{"formula": "a-InGaZnO₄ (cooling rate 270 K/ps)", "case": "O atom (bonded to 1 In, 1 Ga and 2 Zn; 3.13 Å from the defect) at an O vacancy holding one H (charge +1; as H on metal; the missing O was bonded to 1 In and 2 Zn; nearest metals Zn at 1.8 Å, In at 2.2 Å, Zn at 2.3 Å, In at 2.8 Å and Ga at 3.1 Å)", "xc": "DFT-r2SCAN", "remark": "such values missed their lab check; a learned potential made the glass; includes a lasting rearrangement of the glass", "¹⁷O quadrupolar coupling constant C_Q [MHz]": 3.88, "electric-field-gradient (EFG) asymmetry η": 0.54}